{"formula": "bare cubic TaN(100), distorted versus amorphous SiO2 with 4.1 OH per nm²", "case": "initial uptake of HfI4 with no inhibitor, under 10 Pa of precursor", "xc": "transition-state theory on r2SCAN+rVV10 (no better than guessing on published processes)", "remark": "this method missed its lab check on sticking probabilities; first steps on ideal surfaces, not a film's selectivity; one patch of a glass that a learned potential made; the reference surface relaxed to a lower form; the slab has a lower form; this approach missed its lab check on selectivity; uptake on TaN(100) may be too high", "log₁₀ of the uptake-rate ratio of TaN(100) to SiO2 at 150 °C": 0.0, "log₁₀ of the uptake-rate ratio of TaN(100) to SiO2 at 250 °C": 0.0, "log₁₀ of the uptake-rate ratio of TaN(100) to SiO2 at 350 °C": 0.0}